Q: What does rev-vdW-DF2 give for cleavage of H from the cyclic adsorbate cyclo[C(CH(CH₃)₂)CH₂CH₂C(CH₃)CHCH]*, leaving cyclo[C(CH(CH₃)₂)CHCH₂C(CH₃)CHCH]* and H*, on Ru(10-15)?
A: The C-H distance in the transition state (breaking bond) is 1.46 Å, the magnitude of the transition state's imaginary frequency (rigid slab) is 674 cm-1, the net Bader charge on the adsorbate in the transition state is -0.26 e and the zero-point correction to the forward barrier is -0.12 eV.

Task: estimate the rev-vdW-DF2 result for the reaction cyclo[CH(O)CH2CH2CHCHCH]* → cyclo[CH(O)CH2CHCHCHCH]* + H* on Mo(110).
Answer: C-H distance in the transition state (breaking bond) 1.52 Å, magnitude of the transition state's imaginary frequency (rigid slab) 933 cm-1, net Bader charge on the adsorbate in the transition state -1.63 e and zero-point correction to the forward barrier -0.14 eV

Task: estimate the rev-vdW-DF2 result for the reaction Ir(acac)(CO)2* → Ir(CH3C(O)CC(CH3)O)(CO)2* + H* on Ir(211) (acac: acetylacetonate).
Answer: C-H distance in the transition state (breaking bond) 1.52 Å, magnitude of the transition state's imaginary frequency (rigid slab) 783 cm-1, net Bader charge on the adsorbate in the transition state -0.28 e and zero-point correction to the forward barrier -0.18 eV